Simulation summary

a mean-field microkinetic model on RPBE//rev-vdW-DF2 (worse than guessing on published processes) run on thermal atomic layer deposition of Mo on Mo(110) using Mo(C6H6)2, HI and H2, pulsed in that order, doses: 10 Pa for 2 s then 100 Pa for 10 s then 100 Pa for 10 s, with 5 s purges (remark: this model missed its lab check; the model has no sink for the precursor's carbon, so any that stays limits growth; self-limited growth, with solid Mo2C favoured; growth that counts as self-limited may still rise with the dose) finished: net Mo deposition per ALD cycle at 200 °C = 3.3 atoms/nm²